Calculated properties

formula; system; theory; remark; result
freestanding ZrO₂ membrane with (001) faces and 6 cation layers, derived from the polar oIII polymorph (Pca2_1); P along c, 1×2 supercell, 2 × (OH⁻ on the P+ face, H⁺ on the P− face), 1 Al_Zr and 1 F_O per 53 Å² cell, dopants in the surface cation layer of the P− face; PBEsol on r²SCAN+rVV10 geometries; "not checked against measurements; sensitive to the arrangement of H"; change in E_vac(positive polar face) − E_vac(negative polar face) due to doping -0.97 eV
substrate-free Hf₀.₅Zr₀.₅O₂ film 6 cation layers thick, cut parallel to the (101) plane of the tetragonal P42/nmc crystal; indexed on a 3.6 × 3.6 × 5.2 Å cell, Hf and Zr in alternate planes, with 2 H2O taken up on each face, doped with 2 Gd for Hf and 1 O vacancy per 45 Å² cell, dopants in the second cation layer at the face with the higher vacuum level before doping; PBEsol on r²SCAN+rVV10 geometries; "not checked against measurements; includes a lasting rearrangement of the host; includes a move of the O vacancy to the surface; sensitive to the arrangement of H"; change in vacuum level difference upon doping (initially higher-E_vac face minus initially lower-E_vac face) -1.56 eV
freestanding ZrO₂ membrane with (001) faces and 6 cation layers, derived from the polar oIII polymorph (Pca2_1); bulk P ∥ c, 1×2 cell, 2 × [OH⁻(ads) on the +P face, H⁺(ads) on the −P face] + 1 Ba_Zr + 1 V_O per 53 Å² cell, central layers doped; r²SCAN on r²SCAN+rVV10 geometries; "not checked against measurements; sensitive to the arrangement of H; its sign can depend on which middle layer the dopants took"; change in E_vac(positive polar face) − E_vac(negative polar face) due to doping -0.32 eV
freestanding HfO₂ membrane with (111) faces and 6 cation layers, derived from the polar oIII polymorph (Pca2_1); polar axis c, with 1 × (OH⁻ added on the positive face and H⁺ added on the negative face), doped with 1 Al for Hf and 1 interstitial H per 45 Å² cell, dopants in the middle layers; r²SCAN+rVV10; "not checked against measurements; sensitive to the arrangement of H; its sign can depend on which middle layer the dopants took"; change in E_vac(positive polar face) − E_vac(negative polar face) due to doping -0.23 eV
freestanding Hf₀.₅Zr₀.₅O₂ membrane with (111) faces and 6 cation layers, derived from the polar oIII polymorph (Pca2_1); polar axis c, Hf and Zr in alternate planes, with 1 × (OH⁻ added on the positive face and H⁺ added on the negative face), doped with 1 Si for Hf per 45 Å² cell, dopants in the middle layers; r²SCAN+rVV10; "not checked against measurements; sensitive to the arrangement of H; its sign can depend on which middle layer the dopants took"; change in E_vac(positive polar face) − E_vac(negative polar face) due to doping 0.33 eV
a free-standing (0001) film of 7 cation layers cut from wurtzite (P63mc) GaN; 2×2 cell, with 3 × (OH⁻ added on the positive face and H⁺ added on the negative face), doped with 1 Al for Ga per 35 Å² cell, dopants in the outermost cation layer at the polarization's positive face; PBEsol on r²SCAN+rVV10 geometries; "not checked against measurements; sensitive to the arrangement of H"; change in E_vac(positive polar face) − E_vac(negative polar face) due to doping -0.05 eV
substrate-free Hf₀.₅Zr₀.₅O₂ film 6 cation layers thick, cut parallel to the (101) plane of the tetragonal P42/nmc crystal; indexed on a 3.6 × 3.6 × 5.2 Å cell, Hf and Zr in alternate planes, with 2 H2O taken up on each face, doped with 2 La for Hf and 1 O vacancy per 45 Å² cell, dopants in the middle layers; PBEsol on r²SCAN+rVV10 geometries; "not checked against measurements; the doped film is only metastable; sensitive to the arrangement of H; its sign can depend on which middle layer the dopants took"; change in vacuum level difference upon doping (initially higher-E_vac face minus initially lower-E_vac face) -0.03 eV
freestanding Hf₀.₅Zr₀.₅O₂ membrane with (001) faces and 6 cation layers, derived from the polar oIII polymorph (Pca2_1); c-axis polar, Hf and Zr planes alternating, (1×2) cell, 2 OH⁻ adsorbed at the positive polar face and 2 H⁺ at the negative polar face, 2 Sm substituted for Hf and 1 O vacancy in each 53 Å² cell, dopants in the first cation layer of the positive polar face; LDA on r²SCAN+rVV10 geometries; "not checked against measurements; includes a lasting rearrangement of the host; sensitive to the arrangement of H"; change in E_vac(positive polar face) − E_vac(negative polar face) due to doping -0.29 eV
a free-standing (-111) film of 6 cation layers cut from monoclinic (P21/c) Hf0.5Zr0.5O2; Hf and Zr in alternate planes, with 2 H2O taken up on each face, doped with 2 Y for Hf and 1 O vacancy per 44 Å² cell, dopants in the middle layers; r²SCAN+rVV10; "not checked against measurements; sensitive to the arrangement of H; its sign can depend on which middle layer the dopants took"; change in vacuum level difference upon doping (initially higher-E_vac face minus initially lower-E_vac face) -0.23 eV
unsupported 6-cation-layer HfO₂ (-111) slab cleaved from the monoclinic P21/c phase; with 2 H2O taken up on each face, doped with 1 La for Hf and 1 interstitial H per 44 Å² cell, dopants in the second cation layer; r²SCAN on r²SCAN+rVV10 geometries; "not checked against measurements; sensitive to the arrangement of H"; change in the vacuum level difference across the slab relative to the undoped slab (surface closer to the dopants minus surface farther away) -0.25 eV
freestanding Hf₀.₅Zr₀.₅O₂ membrane with (111) faces and 6 cation layers, derived from the polar oIII polymorph (Pca2_1); polar axis c, Hf and Zr in alternate planes, with 1 × (OH⁻ added on the positive face and H⁺ added on the negative face), doped with 1 Sr for Hf and 1 O vacancy per 45 Å² cell, dopants in the middle layers; r²SCAN on r²SCAN+rVV10 geometries; "not checked against measurements; the doped film is only metastable; includes a rearrangement of a face; sensitive to the arrangement of H; its sign can depend on which middle layer the dopants took"; change in E_vac(positive polar face) − E_vac(negative polar face) due to doping 1.06 eV
freestanding HfO₂ membrane with (111) faces and 6 cation layers, derived from the polar oIII polymorph (Pca2_1); polar along c, 1×2 in-plane supercell, 2 ion pairs adsorbed (OH⁻ on the positive side, H⁺ on the negative side), 2 substitutional yttrium on hafnium sites and 1 oxygen vacancy per 90 Å² supercell, dopants in the cation plane nearest the positive polar surface; PBEsol on r²SCAN+rVV10 geometries; "not checked against measurements; sensitive to the arrangement of H"; change in E_vac(positive polar face) − E_vac(negative polar face) due to doping -0.02 eV